LDA gives antipolar Pbca-Hf$_{0.5}$Zr$_{0.5}$O$_2$ with 3.12% of the host cations replaced by manganese and 1.56% of the oxygen sites left vacant to compensate (fully relaxed Zr$_{16}$Hf$_{15}$MnO$_{63}$ supercell, one special quasi-random structure) (remark: not checked against measurements) a shortest pseudocubic lattice parameter of 4.965 Å, an intermediate pseudo-cubic cell parameter of 5.028 Å and a largest pseudocubic lattice parameter of 5.190 Å.